First-principles data

Within r²SCAN+rVV10, the band of the torsion of OH bonded to Si (one mode per cell) at the reacting site after the step Ge-O-H* + Hf(NMe2)4 → Ge-O-Hf(NMe2)3* + HNMe2 (earlier: GeCl4 binds at O-H and loses Cl as HCl, then H2O replaces the grafted group's Cl with OH, releasing HCl (three times)) on α-cristobalite SiO2(101) with 4.9 single silanols per nm² (1.6 nm² cell) (remark: not checked against measurements; the product may have lower forms) is found to have an infrared intensity (per cell, field normal to the surface) of 20 km/mol.